{"compound": "Al₂Mg₂Y", "space_group": "I4/mmm, #139", "method": "DFT-r2SCAN", "volume-normalized absorption cross section of a small nanosphere in water (400–700 nm) [μm²/μm³]": 15, "volume-normalized absorption cross section of a small nanosphere in water (700–1350 nm) [μm²/μm³]": 4.5}
{"compound": "TaTi₂Zn", "space_group": "P4/mmm, #123", "method": "DFT-r2SCAN", "volume-normalized absorption cross section of a small nanosphere in water (400–700 nm) [μm²/μm³]": 13, "volume-normalized absorption cross section of a small nanosphere in water (700–1350 nm) [μm²/μm³]": 4.5}
{"compound": "Al₂Sn₂Sr", "space_group": "P3̄m1, #164", "method": "DFT-r2SCAN", "volume-normalized absorption cross section of a small nanosphere in water (400–700 nm) [μm²/μm³]": 7.2, "volume-normalized absorption cross section of a small nanosphere in water (700–1350 nm) [μm²/μm³]": 1.3}
{"compound": "HfPd₆Sc₅", "space_group": "Immm, #71", "method": "DFT-r2SCAN", "volume-normalized absorption cross section of a small nanosphere in water (400–700 nm) [μm²/μm³]": 30, "volume-normalized absorption cross section of a small nanosphere in water (700–1350 nm) [μm²/μm³]": 6.8}
{"compound": "Co₂PtZr₅", "space_group": "I4/mcm, #140", "method": "DFT-r2SCAN", "volume-normalized absorption cross section of a small nanosphere in water (400–700 nm) [μm²/μm³]": 14, "volume-normalized absorption cross section of a small nanosphere in water (700–1350 nm) [μm²/μm³]": 4.1}
{"compound": "BaNi8P4", "space_group": "I4/m", "method": "DFT-r2SCAN", "volume-normalized absorption cross section of a small nanosphere in water (400–700 nm) [μm²/μm³]": 22, "volume-normalized absorption cross section of a small nanosphere in water (700–1350 nm) [μm²/μm³]": 5.4}
{"compound": "Ca2Ga3Si", "space_group": "Pmm2", "method": "DFT-r2SCAN", "volume-normalized absorption cross section of a small nanosphere in water (400–700 nm) [μm²/μm³]": 11, "volume-normalized absorption cross section of a small nanosphere in water (700–1350 nm) [μm²/μm³]": 7.1}
{"compound": "rock-salt LaTe", "space_group": "Fm-3m", "method": "r2SCAN+rVV10", "volume-normalized absorption cross section of a small nanosphere in water (400–700 nm) [μm²/μm³]": 20, "volume-normalized absorption cross section of a small nanosphere in water (700–1350 nm) [μm²/μm³]": 24}
{"compound": "Mn₄Si₂Zr", "space_group": "P4₂/mnm, #136", "method": "DFT-r2SCAN", "volume-normalized absorption cross section of a small nanosphere in water (400–700 nm) [μm²/μm³]": 15, "volume-normalized absorption cross section of a small nanosphere in water (700–1350 nm) [μm²/μm³]": 5.1}
{"compound": "CP₃S₃Sc₈", "space_group": "R3̄m, #166", "method": "DFT-r2SCAN", "volume-normalized absorption cross section of a small nanosphere in water (400–700 nm) [μm²/μm³]": 12, "volume-normalized absorption cross section of a small nanosphere in water (700–1350 nm) [μm²/μm³]": 16}
{"compound": "InPd₃Ti", "space_group": "C2/c, #15", "method": "DFT-r2SCAN", "volume-normalized absorption cross section of a small nanosphere in water (400–700 nm) [μm²/μm³]": 12, "volume-normalized absorption cross section of a small nanosphere in water (700–1350 nm) [μm²/μm³]": 4.6}
{"compound": "CuSc₆Zn₅", "space_group": "Cmmm, #65", "method": "DFT-r2SCAN", "volume-normalized absorption cross section of a small nanosphere in water (400–700 nm) [μm²/μm³]": 18, "volume-normalized absorption cross section of a small nanosphere in water (700–1350 nm) [μm²/μm³]": 8.9}
{"compound": "Ir₄P₃Sr", "space_group": "P4/mmm, #123", "method": "DFT-r2SCAN", "volume-normalized absorption cross section of a small nanosphere in water (400–700 nm) [μm²/μm³]": 14, "volume-normalized absorption cross section of a small nanosphere in water (700–1350 nm) [μm²/μm³]": 6.8}
{"compound": "IrLa₃Mg₃Pt₂", "space_group": "P6̄2m, #189", "method": "DFT-r2SCAN", "volume-normalized absorption cross section of a small nanosphere in water (400–700 nm) [μm²/μm³]": 21, "volume-normalized absorption cross section of a small nanosphere in water (700–1350 nm) [μm²/μm³]": 5.7}
{"compound": "Ni₁₂Si₃Ta", "space_group": "P4/mmm, #123", "method": "DFT-r2SCAN", "volume-normalized absorption cross section of a small nanosphere in water (400–700 nm) [μm²/μm³]": 14, "volume-normalized absorption cross section of a small nanosphere in water (700–1350 nm) [μm²/μm³]": 2.6}
{"compound": "As₂Co₂Eu", "space_group": "I4/mmm, #139", "method": "DFT-r2SCAN", "volume-normalized absorption cross section of a small nanosphere in water (400–700 nm) [μm²/μm³]": 22, "volume-normalized absorption cross section of a small nanosphere in water (700–1350 nm) [μm²/μm³]": 6.8}
{"compound": "BiSb₃Sc₄", "space_group": "I4/mmm, #139", "method": "r2SCAN+rVV10", "volume-normalized absorption cross section of a small nanosphere in water (400–700 nm) [μm²/μm³]": 12, "volume-normalized absorption cross section of a small nanosphere in water (700–1350 nm) [μm²/μm³]": 4.3}
{"compound": "La2PdZn5", "space_group": "Cmcm", "method": "DFT-r2SCAN", "volume-normalized absorption cross section of a small nanosphere in water (400–700 nm) [μm²/μm³]": 21, "volume-normalized absorption cross section of a small nanosphere in water (700–1350 nm) [μm²/μm³]": 3.8}
{"compound": "LaSi₃Sr", "space_group": "Cmcm, #63", "method": "DFT-r2SCAN", "volume-normalized absorption cross section of a small nanosphere in water (400–700 nm) [μm²/μm³]": 16, "volume-normalized absorption cross section of a small nanosphere in water (700–1350 nm) [μm²/μm³]": 7.3}
{"compound": "WMo2PtN", "space_group": "P4/mmm", "method": "DFT-r2SCAN", "volume-normalized absorption cross section of a small nanosphere in water (400–700 nm) [μm²/μm³]": 11, "volume-normalized absorption cross section of a small nanosphere in water (700–1350 nm) [μm²/μm³]": 3.7}
{"compound": "AgGa₂Y", "space_group": "Pnma, #62", "method": "DFT-r2SCAN", "volume-normalized absorption cross section of a small nanosphere in water (400–700 nm) [μm²/μm³]": 9.6, "volume-normalized absorption cross section of a small nanosphere in water (700–1350 nm) [μm²/μm³]": 3.0}
{"compound": "NiIn2", "space_group": "Fm-3m", "method": "DFT-r2SCAN", "volume-normalized absorption cross section of a small nanosphere in water (400–700 nm) [μm²/μm³]": 14, "volume-normalized absorption cross section of a small nanosphere in water (700–1350 nm) [μm²/μm³]": 5.8}
{"compound": "BMnV", "space_group": "P6̄2m, #189", "method": "DFT-r2SCAN", "volume-normalized absorption cross section of a small nanosphere in water (400–700 nm) [μm²/μm³]": 7.3, "volume-normalized absorption cross section of a small nanosphere in water (700–1350 nm) [μm²/μm³]": 1.8}
{"compound": "Pt₅Sc₄Zr", "space_group": "P4/mmm, #123", "method": "DFT-r2SCAN", "volume-normalized absorption cross section of a small nanosphere in water (400–700 nm) [μm²/μm³]": 33, "volume-normalized absorption cross section of a small nanosphere in water (700–1350 nm) [μm²/μm³]": 4.6}